Simulation summary

O in place of one Rh atom 2.3 Å below the Al/Rh-terminated RhAl(110) surface, O relaxes off the site | r2SCAN+rVV10 on rescaled rev-vdW-DF2 geometries (remark: the same calculation in rev-vdW-DF2 missed its lab check on pure metals; metastable, as the impurity lies over 1 eV lower away from the site) | formation energy of substitutional O on the Rh site relative to H2O(g) − H2(g) and Rh(s): 2.55 eV
Ru_Mo defect 2.5 Å below the Mo(111) surface | BEEF-vdW on rescaled rev-vdW-DF2 geometries (remark: the same calculation in rev-vdW-DF2 missed its lab check on pure metals) | ΔE_sub (Ru from Ru(s), Mo to Mo(s)): 0.55 eV | segregation energy relative to the equivalent site 5.2 Å below the surface (negative if this site is favored): 0.00 eV
substitutional Pd at the Ru site 4.3 Å below the Al-terminated RuAl(100) surface | rev-vdW-DF2 (remark: this method missed its lab check on pure metals) | ΔE_sub (Pd from Pd(s), Ru to Ru(s)): -0.99 eV
Ru in place of one Rh atom 0.5 Å below the Si-terminated MnP-type RhSi(011) surface, axes b < a < c | RPBE on rescaled rev-vdW-DF2 geometries (remark: the same calculation in rev-vdW-DF2 missed its lab check on pure metals) | ΔE_sub (Ru from Ru(s), Rh to Rh(s)): 0.84 eV | segregation energy relative to the equivalent site 3.3 Å below the surface (negative if this site is favored): 0.26 eV